Calculated properties

Task: estimate the DD-r2SCAN result for the H-N pair (H(i)–N(i)) in wurtzite gallium nitride (lowest-energy structure taken separately for each charge) (remark: not checked against measurements).
Answer: charge-state +1 relaxation volume, Fermi level pinned to the valence band edge 13.9 Å³, relaxation volume at charge +1, Fermi level at the bottom of the conduction band 20.0 Å³, dE_f/dε_∥ ((001) biaxial strain, tension positive, charge state +1, EF = E_VBM) -313 meV/%, strain sensitivity of the defect formation energy under [100] uniaxial tensile stress, signed minimum over orientations (q = +1, Fermi level at VBM) -149 meV/% and max ∂E_form/∂ε for [100] uniaxial stress, tension positive, maximum taken over orientations, charge state q = +1, εF = VBM -44 meV/%